Relaxed structures from a DFT study of a neutral B atom on Ga's site in clean GaP(110)

They can include metastable forms and reference structures, such as a clean host or a free molecule. Learned potentials proposed many of the starting structures, and made any amorphous part.

A slab (BGa53H12P54), relaxed in r2SCAN+rVV10 with the first 24 atoms held:
120
Lattice="11.5332 0 0 0 10.8736 0 0 0 30" pbc="T T F"
H 1.922 3.625 6
H 5.767 3.625 6
H 9.611 3.625 6
H 1.922 9.062 6
H 5.767 9.062 6
H 9.611 9.062 6
H 0 0.534 6.114
H 3.844 0.534 6.114
H 7.689 0.534 6.114
H 0 5.97 6.114
H 3.844 5.97 6.114
H 7.689 5.97 6.114
P 0 1.359 7.282
P 3.844 1.359 7.282
P 7.689 1.359 7.282
Ga 1.922 2.718 7.282
Ga 5.767 2.718 7.282
Ga 9.611 2.718 7.282
P 0 6.796 7.282
P 3.844 6.796 7.282
P 7.689 6.796 7.282
Ga 1.922 8.155 7.282
Ga 5.767 8.155 7.282
Ga 9.611 8.155 7.282
P 1.922 4.008 9.222
P 5.767 4.008 9.224
P 9.612 4.009 9.222
Ga 0 5.368 9.168
Ga 3.844 5.367 9.168
Ga 7.689 5.367 9.168
P 1.923 9.444 9.224
P 5.767 9.444 9.222
P 9.611 9.444 9.224
Ga 0 10.803 9.168
Ga 3.845 10.803 9.166
Ga 7.689 10.803 9.166
P 0 1.285 11.103
P 3.845 1.288 11.098
P 7.689 1.288 11.098
Ga 1.921 2.645 11.13
Ga 5.767 2.647 11.136
Ga 9.612 2.645 11.13
P 0 6.725 11.102
P 3.844 6.722 11.104
P 7.689 6.722 11.104
Ga 1.923 8.083 11.134
Ga 5.767 8.082 11.13
Ga 9.61 8.083 11.134
P 1.92 4.006 13.043
P 9.613 4.006 13.043
Ga 0 5.366 13.031
Ga 3.844 5.364 13.034
Ga 7.69 5.364 13.034
P 5.767 9.445 13.042
P 9.609 9.443 13.05
Ga 0 10.8 13.033
Ga 3.845 10.805 13.026
Ga 7.689 10.804 13.026
P 5.767 4.007 13.054
P 1.924 9.443 13.05
P 0 1.279 14.965
P 3.844 1.291 14.95
P 7.69 1.292 14.95
Ga 1.917 2.647 14.96
Ga 5.767 2.649 14.976
Ga 9.616 2.647 14.96
P 0 6.725 14.958
P 3.845 6.72 14.963
P 7.688 6.72 14.963
Ga 1.924 8.08 14.967
Ga 5.767 8.08 14.955
Ga 9.61 8.08 14.967
P 1.917 4.017 16.87
P 5.767 4.012 16.902
P 9.617 4.017 16.871
Ga 0 5.39 16.902
Ga 3.842 5.37 16.898
Ga 7.692 5.37 16.898
P 1.929 9.44 16.886
P 5.767 9.443 16.866
P 9.604 9.44 16.887
Ga 0 10.796 16.9
Ga 3.845 10.803 16.87
Ga 7.688 10.803 16.87
P 0 1.277 18.825
P 3.84 1.273 18.795
P 7.693 1.273 18.795
Ga 1.92 2.648 18.772
Ga 5.767 2.622 18.798
Ga 9.614 2.648 18.772
P 3.856 6.691 18.847
P 7.677 6.691 18.847
P 0 6.758 18.831
Ga 1.948 8.1 18.818
Ga 5.767 8.064 18.764
Ga 9.585 8.1 18.818
P 1.909 4.053 20.682
P 9.625 4.053 20.682
P 5.767 9.426 20.693
P 5.767 3.892 20.832
Ga 3.868 5.335 20.825
Ga 7.666 5.334 20.825
Ga 0 5.418 20.792
P 1.945 9.502 20.756
P 9.588 9.502 20.756
Ga 0 10.842 20.819
Ga 3.901 10.838 20.774
Ga 7.633 10.838 20.774
B 5.766 2.354 21.998
Ga 2 2.313 22.202
Ga 9.531 2.312 22.203
Ga 1.933 7.717 22.241
Ga 5.766 7.693 22.236
Ga 9.6 7.717 22.241
P 4.166 1.408 22.644
P 7.366 1.408 22.643
P 0 1.206 22.836
P 0 6.599 22.846
P 3.845 6.57 22.854
P 7.687 6.57 22.854

A slab (BGa53H12P54), relaxed in r2SCAN+rVV10 with the first 24 atoms held:
120
Lattice="11.5332 0 0 0 10.8736 0 0 0 30" pbc="T T F"
H 1.922 3.625 6
H 5.767 3.625 6
H 9.611 3.625 6
H 1.922 9.062 6
H 5.767 9.062 6
H 9.611 9.062 6
H 0 0.534 6.114
H 3.844 0.534 6.114
H 7.689 0.534 6.114
H 0 5.97 6.114
H 3.844 5.97 6.114
H 7.689 5.97 6.114
P 0 1.359 7.282
P 3.844 1.359 7.282
P 7.689 1.359 7.282
Ga 1.922 2.718 7.282
Ga 5.767 2.718 7.282
Ga 9.611 2.718 7.282
P 0 6.796 7.282
P 3.844 6.796 7.282
P 7.689 6.796 7.282
Ga 1.922 8.155 7.282
Ga 5.767 8.155 7.282
Ga 9.611 8.155 7.282
P 1.922 4.007 9.224
P 5.766 4.007 9.224
P 9.611 4.008 9.223
Ga 0.001 5.367 9.168
Ga 3.844 5.366 9.167
Ga 7.688 5.367 9.168
P 1.922 9.446 9.22
P 5.767 9.446 9.22
P 9.611 9.444 9.222
Ga -0.001 10.804 9.167
Ga 3.844 10.805 9.17
Ga 7.689 10.804 9.167
P 3.844 1.285 11.109
P 7.69 1.286 11.101
P 11.532 1.286 11.101
Ga 1.922 2.644 11.135
Ga 5.767 2.645 11.135
Ga 9.611 2.646 11.133
P 0.001 6.723 11.103
P 3.844 6.724 11.1
P 7.688 6.723 11.103
Ga 1.922 8.084 11.128
Ga 5.766 8.084 11.128
Ga 9.611 8.081 11.131
P 1.923 4.006 13.049
P 5.766 4.006 13.049
P 9.611 4.009 13.046
Ga 0.001 5.365 13.032
Ga 3.844 5.365 13.028
Ga 7.687 5.365 13.032
P 1.921 9.446 13.04
P 5.768 9.446 13.04
P 9.611 9.436 13.048
Ga 3.844 10.803 13.044
Ga 7.693 10.803 13.031
Ga 11.529 10.803 13.031
Ga 1.921 8.078 14.947
Ga 5.767 8.079 14.947
P 3.844 1.287 14.979
P 7.692 1.295 14.954
P 11.53 1.295 14.954
Ga 1.924 2.645 14.968
Ga 5.765 2.645 14.968
Ga 9.611 2.661 14.971
P 0.007 6.713 14.965
P 3.844 6.72 14.955
P 7.682 6.713 14.965
Ga 9.611 8.07 14.964
P 1.92 9.452 16.848
P 5.769 9.452 16.848
P 1.94 3.983 16.902
P 5.749 3.983 16.902
P 9.611 4.039 16.886
Ga 0.023 5.374 16.913
Ga 3.844 5.362 16.884
Ga 7.666 5.374 16.913
P 9.611 9.453 16.865
Ga -0.001 10.816 16.881
Ga 3.844 10.804 16.913
Ga 7.69 10.816 16.881
P 7.693 1.306 18.805
P 11.529 1.306 18.805
Ga 1.96 2.609 18.821
Ga 5.729 2.609 18.821
Ga 9.611 2.684 18.797
P 0.02 6.746 18.833
P 3.844 6.71 18.807
P 7.668 6.746 18.833
Ga 1.952 8.119 18.77
Ga 5.737 8.119 18.771
Ga 9.611 8.09 18.772
P 3.844 1.131 18.955
P 2.143 9.626 20.615
P 5.546 9.626 20.615
B 3.845 10.782 20.598
P 1.927 4.033 20.735
P 5.762 4.033 20.735
P 9.611 4.064 20.743
P 9.611 9.513 20.665
Ga 0.017 5.422 20.818
Ga 3.845 5.406 20.808
Ga 7.672 5.422 20.818
Ga 0.065 10.837 20.756
Ga 7.624 10.837 20.756
Ga 1.93 2.179 22.125
Ga 5.759 2.179 22.125
Ga 9.611 2.275 22.224
Ga 9.611 7.787 22.192
Ga 1.996 7.869 22.151
Ga 5.692 7.869 22.151
P 3.844 0.864 22.374
P 0.003 1.129 22.824
P 7.686 1.129 22.824
P 0.056 6.743 22.785
P 3.844 6.659 22.823
P 7.633 6.744 22.785

A slab (BGa53H12P54), relaxed in r2SCAN+rVV10 with the first 24 atoms held:
120
Lattice="11.5332 0 0 0 10.8736 0 0 0 30" pbc="T T F"
H 1.922 3.625 6
H 5.767 3.625 6
H 9.611 3.625 6
H 1.922 9.062 6
H 5.767 9.062 6
H 9.611 9.062 6
H 0 0.534 6.114
H 3.844 0.534 6.114
H 7.689 0.534 6.114
H 0 5.97 6.114
H 3.844 5.97 6.114
H 7.689 5.97 6.114
P 0 1.359 7.282
P 3.844 1.359 7.282
P 7.689 1.359 7.282
Ga 1.922 2.718 7.282
Ga 5.767 2.718 7.282
Ga 9.611 2.718 7.282
P 0 6.796 7.282
P 3.844 6.796 7.282
P 7.689 6.796 7.282
Ga 1.922 8.155 7.282
Ga 5.767 8.155 7.282
Ga 9.611 8.155 7.282
P 1.921 4.007 9.221
P 5.767 4.004 9.233
P 9.612 4.007 9.221
Ga 0 5.366 9.166
Ga 3.846 5.364 9.167
Ga 7.687 5.364 9.167
P 1.924 9.446 9.223
P 5.767 9.447 9.22
P 9.609 9.446 9.223
Ga 0 10.803 9.167
Ga 3.845 10.806 9.167
Ga 7.688 10.806 9.167
P 0 1.278 11.105
P 3.844 1.29 11.101
P 7.69 1.29 11.101
Ga 1.918 2.646 11.131
Ga 9.615 2.646 11.131
P 0 6.728 11.096
P 3.846 6.721 11.099
P 7.687 6.721 11.099
Ga 1.925 8.081 11.13
Ga 5.767 8.081 11.125
Ga 9.608 8.081 11.13
Ga 5.767 2.648 11.155
P 1.918 4.018 13.037
P 9.615 4.018 13.038
Ga 0 5.387 13.034
Ga 3.847 5.367 13.029
Ga 7.686 5.367 13.03
P 5.767 9.439 13.039
Ga 0 10.787 13.034
Ga 3.845 10.799 13.022
Ga 7.688 10.799 13.022
P 5.767 4.007 13.084
P 1.931 9.433 13.05
P 9.602 9.433 13.05
P 0 1.289 14.945
P 3.843 1.294 14.937
P 7.69 1.294 14.937
Ga 1.92 2.65 14.944
Ga 9.613 2.649 14.944
Ga 5.767 2.641 15.012
P 3.864 6.691 14.976
P 7.669 6.691 14.976
P 0 6.757 14.962
Ga 1.952 8.088 14.984
Ga 5.767 8.073 14.951
Ga 9.581 8.088 14.984
P 5.767 9.458 16.849
Ga 3.891 -0.001 16.899
Ga 7.642 -0.001 16.899
P 1.916 4.019 16.852
P 9.617 4.019 16.851
Ga 3.882 5.31 16.905
Ga 7.651 5.31 16.905
Ga 0 5.388 16.874
P 1.954 9.501 16.878
P 9.579 9.501 16.878
Ga 0 10.818 16.88
P 5.767 3.848 17.059
B 5.767 2.659 18.721
P 0 1.293 18.802
P 4.07 1.458 18.773
P 7.463 1.458 18.773
Ga 1.973 2.655 18.75
Ga 9.561 2.655 18.75
P 0 6.746 18.795
P 3.845 6.726 18.777
P 7.688 6.726 18.777
Ga 1.93 8.108 18.757
Ga 5.767 8.093 18.751
Ga 9.603 8.108 18.757
P 5.767 3.864 20.38
Ga 3.898 0.034 20.726
Ga 7.635 0.034 20.726
P 1.915 4.03 20.671
P 9.618 4.03 20.671
Ga 3.886 5.315 20.68
Ga 7.647 5.315 20.68
P 1.963 9.523 20.665
P 5.767 9.471 20.682
P 9.57 9.523 20.665
Ga 0 5.402 20.76
Ga 0 10.834 20.78
Ga 5.767 2.29 22.115
Ga 1.964 7.72 22.142
Ga 9.569 7.72 22.142
Ga 1.921 2.29 22.202
Ga 9.613 2.29 22.202
Ga 5.767 7.685 22.161
P 3.865 6.515 22.734
P 7.668 6.515 22.735
P 0 1.162 22.829
P 3.859 1.182 22.81
P 7.674 1.182 22.81
P 0 6.654 22.769

A slab (BGa53H12P54), relaxed in r2SCAN+rVV10 with the first 24 atoms held:
120
Lattice="11.5332 0 0 0 10.8736 0 0 0 30" pbc="T T F"
H 1.922 3.625 6
H 5.767 3.625 6
H 9.611 3.625 6
H 1.922 9.062 6
H 5.767 9.062 6
H 9.611 9.062 6
H 0 0.534 6.114
H 3.844 0.534 6.114
H 7.689 0.534 6.114
H 0 5.97 6.114
H 3.844 5.97 6.114
H 7.689 5.97 6.114
P 0 1.359 7.282
P 3.844 1.359 7.282
P 7.689 1.359 7.282
Ga 1.922 2.718 7.282
Ga 5.767 2.718 7.282
Ga 9.611 2.718 7.282
P 0 6.796 7.282
P 3.844 6.796 7.282
P 7.689 6.796 7.282
Ga 1.922 8.155 7.282
Ga 5.767 8.155 7.282
Ga 9.611 8.155 7.282
P 1.925 4.006 9.222
P 5.764 4.006 9.222
P 9.611 4.013 9.218
Ga 0.003 5.366 9.166
Ga 3.844 5.365 9.163
Ga 7.686 5.366 9.166
P 1.922 9.448 9.221
P 5.767 9.448 9.221
P 9.611 9.438 9.225
Ga 3.844 10.809 9.187
Ga 7.692 10.804 9.167
Ga 11.529 10.804 9.167
P 3.844 1.284 11.143
P 7.693 1.298 11.094
P 11.529 1.298 11.094
Ga 1.925 2.646 11.132
Ga 5.763 2.646 11.132
Ga 9.611 2.667 11.134
P 0.01 6.714 11.104
P 3.844 6.719 11.095
P 7.679 6.714 11.104
Ga 1.925 8.081 11.123
Ga 5.764 8.081 11.123
Ga 9.611 8.067 11.132
P 9.611 4.042 13.046
Ga 3.844 5.359 13.021
P 9.611 9.447 13.028
P 1.922 9.451 13.026
P 5.767 9.451 13.026
Ga 7.69 10.806 13.012
Ga 11.532 10.806 13.012
P 1.943 3.975 13.065
P 5.746 3.975 13.065
Ga 0.031 5.373 13.051
Ga 7.658 5.373 13.051
Ga 3.844 10.799 13.092
P 7.692 1.294 14.932
P 11.529 1.294 14.932
Ga 9.611 2.657 14.937
P 3.844 6.733 14.933
Ga 9.611 8.093 14.946
Ga 1.959 2.587 14.98
Ga 5.73 2.587 14.98
P 0.032 6.777 14.956
P 7.657 6.777 14.956
Ga 1.969 8.15 14.974
Ga 5.719 8.15 14.974
P 3.844 1.129 15.159
P 1.921 4.017 16.834
P 5.768 4.017 16.834
P 9.611 4.033 16.837
P 9.611 9.475 16.841
P 2.148 9.625 16.837
P 5.541 9.624 16.838
B 3.844 10.814 16.842
Ga 0.006 5.386 16.851
Ga 3.844 5.374 16.855
Ga 7.683 5.386 16.85
Ga 0.057 10.818 16.855
Ga 7.632 10.818 16.855
P 3.844 1.115 18.531
Ga 1.956 2.582 18.679
Ga 5.732 2.582 18.679
Ga 9.611 2.652 18.729
P 0.031 6.773 18.743
P 7.658 6.773 18.743
Ga 9.611 8.1 18.734
Ga 1.967 8.153 18.698
Ga 5.721 8.152 18.698
P 7.693 1.277 18.785
P 11.529 1.277 18.785
P 3.844 6.729 18.776
P 1.942 3.998 20.601
P 5.747 3.998 20.601
P 9.611 4.063 20.627
Ga 3.845 10.804 20.636
Ga 0.031 5.395 20.697
Ga 3.845 5.378 20.736
Ga 7.658 5.394 20.697
P 1.917 9.458 20.667
P 5.772 9.458 20.667
P 9.611 9.455 20.684
Ga 7.693 10.822 20.767
Ga 11.53 10.822 20.767
Ga 1.917 2.279 22.145
Ga 5.771 2.278 22.145
Ga 9.611 2.319 22.163
Ga 1.928 7.698 22.177
Ga 5.761 7.698 22.177
Ga 9.611 7.674 22.175
P 3.844 1.125 22.683
P 7.696 1.179 22.795
P 11.525 1.18 22.795
P 0.013 6.548 22.773
P 7.676 6.548 22.773
P 3.844 6.559 22.792

A slab (BGa53H12P54), relaxed in r2SCAN+rVV10 with the first 24 atoms held:
120
Lattice="11.5332 0 0 0 10.8736 0 0 0 30" pbc="T T F"
H 1.922 3.625 6
H 5.767 3.625 6
H 9.611 3.625 6
H 1.922 9.062 6
H 5.767 9.062 6
H 9.611 9.062 6
H 0 0.534 6.114
H 3.844 0.534 6.114
H 7.689 0.534 6.114
H 0 5.97 6.114
H 3.844 5.97 6.114
H 7.689 5.97 6.114
P 0 1.359 7.282
P 3.844 1.359 7.282
P 7.689 1.359 7.282
Ga 1.922 2.718 7.282
Ga 5.767 2.718 7.282
Ga 9.611 2.718 7.282
P 0 6.796 7.282
P 3.844 6.796 7.282
P 7.689 6.796 7.282
Ga 1.922 8.155 7.282
Ga 5.767 8.155 7.282
Ga 9.611 8.155 7.282
P 1.944 3.976 9.24
P 5.745 3.976 9.24
P 9.611 4.036 9.217
Ga 0.027 5.373 9.18
Ga 3.844 5.36 9.158
Ga 7.662 5.373 9.18
P 1.925 9.457 9.207
P 5.764 9.457 9.207
P 9.611 9.451 9.211
Ga -0.001 10.805 9.158
Ga 3.844 10.813 9.211
Ga 7.689 10.805 9.158
P 7.692 1.298 11.077
P 11.53 1.298 11.077
Ga 9.611 2.662 11.109
P 3.844 6.733 11.076
P 0.033 6.776 11.096
P 7.656 6.776 11.096
Ga 9.611 8.09 11.115
Ga 1.971 8.151 11.143
Ga 5.718 8.151 11.143
Ga 1.959 2.591 11.152
Ga 5.73 2.591 11.152
P 3.844 1.131 11.299
P 1.922 4.017 13.006
P 5.767 4.017 13.006
P 9.611 4.037 13.007
Ga 0.007 5.386 12.992
Ga 3.844 5.372 12.995
Ga 7.681 5.386 12.992
P 9.611 9.47 13.007
P 2.147 9.622 13.004
P 5.542 9.622 13.004
Ga 0.056 10.814 12.994
B 3.844 10.812 12.988
Ga 7.633 10.814 12.994
P 3.844 1.13 14.672
P 7.693 1.295 14.912
P 11.529 1.295 14.911
Ga 1.959 2.587 14.86
Ga 5.73 2.587 14.86
Ga 9.611 2.659 14.906
P 3.844 6.736 14.91
P 0.033 6.781 14.882
P 7.656 6.781 14.882
Ga 9.611 8.095 14.903
Ga 1.97 8.153 14.871
Ga 5.719 8.153 14.871
Ga 3.844 10.805 16.743
P 1.943 3.98 16.775
P 5.746 3.98 16.775
P 9.611 4.047 16.797
Ga 0.03 5.379 16.792
Ga 3.844 5.364 16.826
Ga 7.658 5.379 16.792
P 1.922 9.457 16.817
P 5.767 9.457 16.817
P 9.611 9.452 16.82
Ga 7.691 10.812 16.836
Ga 11.531 10.812 16.836
P 3.844 1.28 18.692
Ga 1.925 2.649 18.703
Ga 5.764 2.649 18.703
Ga 9.611 2.67 18.706
P 0.009 6.702 18.745
P 7.68 6.702 18.745
Ga 1.923 8.078 18.712
Ga 5.766 8.078 18.712
Ga 9.611 8.066 18.708
P 7.694 1.291 18.759
P 11.529 1.291 18.759
P 3.844 6.708 18.758
P 1.925 4.022 20.638
P 5.764 4.022 20.638
P 9.611 4.029 20.649
P 1.92 9.463 20.634
P 5.769 9.463 20.634
P 9.611 9.453 20.638
Ga 0.004 5.384 20.733
Ga 3.845 5.385 20.741
Ga 7.685 5.384 20.733
Ga 3.845 10.821 20.683
Ga 7.694 10.823 20.731
Ga 11.529 10.823 20.731
Ga 1.92 2.27 22.156
Ga 5.769 2.27 22.156
Ga 9.611 2.276 22.168
Ga 1.924 7.722 22.165
Ga 5.764 7.722 22.165
Ga 9.611 7.712 22.168
P 3.844 1.13 22.74
P -0.001 1.143 22.782
P 7.689 1.143 22.782
P 0.004 6.586 22.778
P 3.844 6.59 22.783
P 7.685 6.586 22.778
